## cesium lithium gadolinium sulfide CsLiGd2S4 in Cmcm, orthorhombic
r2SCAN+rVV10 results
band centre from the valence band top (filled shells, S 3p): -1.46 eV

## Sc-Ru-Sn compound ScRu2Sn in Fm-3m, cubic
DFT-r2SCAN results
states at the Fermi level: 0.90 per eV per atom

## palladium gallium germanide Pd6GaGe in I-42m, tetragonal
DFT-r2SCAN results
colour CIELAB (L*): 82
colour CIELAB (a*): -2
colour CIELAB (b*): 5
colour CIELAB (C*): 6

## KNb2PS10 in Pca2_1, orthorhombic
r2SCAN+rVV10 results
mean electron effective mass: 5.00 m_e

## K2Cu2(SO4)3 in P2_12_12_1, orthorhombic
DFT-r2SCAN results
energy above hull: 0.0 meV/atom
cohesive energy: 4.31 eV/atom
density: 3.05 g/cm³

## Mg3Mn2O8 in Cmce
r2SCAN+U results
bulk modulus: 122 GPa

## Zr-Ti-Nb compound ZrTiNb14 in Cmmm, orthorhombic
DFT-r2SCAN results
electrons per atom (filled shells, Zr 4d): 3.1
band centre from the Fermi level (filled shells, Zr 4d): -1.56 eV
electrons per atom (filled shells, Ti 3d): 2.7
band centre from the Fermi level (filled shells, Ti 3d): -1.18 eV
electrons per atom (filled shells, Nb 4d): 4.3
band centre from the Fermi level (filled shells, Nb 4d): -1.63 eV

## Sr-Mg-Zn compound SrMg10Zn2 in Fmmm, orthorhombic
DFT-r2SCAN results
electrons per atom (filled shells, Zn 3d): 10
band centre from the Fermi level (filled shells, Zn 3d): -7.46 eV

## Y2Ir2In in C2/c
DFT-r2SCAN results
colour CIELAB (L*): 75
colour CIELAB (a*): 0.00
colour CIELAB (b*): 1
colour CIELAB (C*): 1

## Fe2B2O5 in P-1
r2SCAN+U results
elastic constant (C11): 141 GPa
elastic constant (C12): 95.3 GPa
elastic constant (C13): 105 GPa
elastic constant (C22): 271 GPa
elastic constant (C23): 122 GPa
elastic constant (C33): 221 GPa

## lanthanum iron aluminum carbide La2Fe2Al2C in C2/m, monoclinic
DFT-r2SCAN results
net magnetic moment: 0.0 μB/atom

## Ti-Fe-Zn compound Ti4FeZn3 in P4/mmm, tetragonal
DFT-r2SCAN results
resistivity times mean free path along worst axis: 297 ×10⁻¹⁶ Ω m²